Bi1 Gd2 O2 [I4/mmm, No. 139], uniaxial strain ∥ [001]: +1% by PBEsol+SOC → density of electronic states g(E) within roughly 0.2 eV on either side of the Fermi level 0.154 states/eV per atom, maximum local spin moment 6.724 μ_B, maximum absolute m_orb over all atomic sites 0.033 μ_B
Ir7 Nb1 [Fm-3m, No. 225], same cell size and shape as ZrIr7 by OFR2 → density of electronic states g(E) within roughly 0.2 eV on either side of the Fermi level 0.826 states/eV per atom
MgYCu2Si2 [P-3m1], on the lattice of MgYPt2Si2 by DFT (PBEsol) → density of electronic states g(E) within roughly 0.2 eV on either side of the Fermi level 0.343 states/eV per atom, direction-averaged Drude plasma frequency 4.781 eV, intraband plasma frequency ω_p (E ∥ ab) 4.470 eV, c-axis Drude plasma frequency 5.348 eV, directionally averaged resistivity–mean free path product 14.74 10⁻¹⁶ Ω m², ρ_0λ within the basal plane 17.07 10⁻¹⁶ Ω m²
TiCl3 [R-3], at 3 GPa by r2SCAN+D3(BJ) → density of electronic states g(E) within roughly 0.2 eV on either side of the Fermi level 0.672 states/eV per atom, spin polarization ratio near the Fermi energy 100 %, maximum local spin moment 0.826 μ_B
CsCl-type RuAl by WC → density of electronic states g(E) within roughly 0.2 eV on either side of the Fermi level 0.787 states/eV per atom, average Fermi velocity 5.610 10⁵ m/s
Mo1 Ni1 Ti1 [I4mm, No. 107] by r2SCAN meta-GGA → density of electronic states g(E) within roughly 0.2 eV on either side of the Fermi level 0.934 states/eV per atom, average Fermi velocity 2.719 10⁵ m/s, direction-averaged Drude plasma frequency 4.106 eV, intraband plasma frequency ω_p (E ∥ ab) 4.121 eV, c-axis Drude plasma frequency 4.074 eV, directionally averaged resistivity–mean free path product 11.73 10⁻¹⁶ Ω m²
Co1 Cr1 Si1 Ti1 [F-43m, No. 216], same cell size and shape as CrMnCoSi by r2SCAN meta-GGA (remark: doubtful: a control may not isolate what it is meant to, or may not be quite as described) → density of electronic states g(E) within roughly 0.2 eV on either side of the Fermi level 1.023 states/eV per atom, average Fermi velocity 1.395 10⁵ m/s, spin polarization ratio near the Fermi energy -99.68 %, maximum local spin moment 0.959 μ_B
Au3 Pt1 [C2/m, No. 12] by r2SCAN+SOC → density of electronic states g(E) within roughly 0.2 eV on either side of the Fermi level 0.400 states/eV per atom, average Fermi velocity 7.259 10⁵ m/s
Cd5 S1 Se3 Te1 [R3m, No. 160] by r2SCAN+SOC → density of electronic states g(E) within roughly 0.2 eV on either side of the Fermi level 0.104 states/eV per atom
C1 Ga1 Hf1 Ta1 [P-3m1, No. 164], -1% biaxial strain parallel to (11-20) by DFT (PBEsol) → density of electronic states g(E) within roughly 0.2 eV on either side of the Fermi level 0.279 states/eV per atom, E_strain 3.459 meV atom⁻¹, average of the two in-plane principal stresses (tension taken as positive) -3.753 GPa
Ru2IrNi2Al5 [P4mm], +1.5% uniaxial strain along [100] by r2SCAN-L → density of electronic states g(E) within roughly 0.2 eV on either side of the Fermi level 0.414 states/eV per atom
Nb2 S2 Se4 Ta1 [P3m1, No. 156] by HSE06 hybrid DFT → density of electronic states g(E) within roughly 0.2 eV on either side of the Fermi level 0.514 states/eV per atom